Simulation summary

## BaPtZn2Si [I4mm, tetragonal]
BLYP results
energy of formation: -0.56 eV per atom

## TaW5Ti2 [I4/mmm]
DFT-r2SCAN results
energy of formation: -0.01 eV per atom

## AgScTe2 [P-4m2]
DFT-r2SCAN results
energy of formation: -0.80 eV per atom

## AlGa3AsSb3 [Pmm2, orthorhombic]
DFT-r2SCAN results
energy of formation: -0.29 eV per atom

## Cd4HgS3Se2 [Imm2, orthorhombic]
DFT (LDA) results
energy of formation: -0.55 eV per atom

## Ir2Ag5 [C2/m]
BLYP results
energy of formation: 0.29 eV per atom

## RbKO [F-43m, cubic]
RPA@r²SCAN results
energy of formation: -1.15 eV per atom

## Cu2PdZn3 [P4/mmm, tetragonal]
DFT-r2SCAN results
energy of formation: -0.26 eV per atom

## AgYZn4 [P6/mmm, hexagonal]
optPBE-vdW results
energy of formation: -0.27 eV per atom

## Mg3S2Se [Immm, orthorhombic]
DFT-r2SCAN results
energy of formation: -1.61 eV per atom

## WRe2O8 [P-3m1]
DFT-HSE06 results
remark: doubtful: it includes the strain energy of another functional's geometry
energy of formation: -1.45 eV per atom

## As5P3 [P1, triclinic]
rVV10 results
energy of formation: 0.05 eV per atom